Calculated properties

Within GGA-PBEsol, Cu1 La1 Pt2 Zn2 (Cccm) is found to have a density of states N(E) averaged over approximately EF ± 0.4 eV of 0.423 states/eV per atom, a Hill shear modulus of 62.65 GPa, a Young's modulus (Voigt–Reuss–Hill average) of 163.6 GPa, a highest Γ-point phonon frequency of the simulation cell of 275.0 cm^-1, a polycrystalline Poisson's ratio ν (Hill average) of 0.306 and a polycrystalline longitudinal elastic wave velocity vl of 4.369 km/s.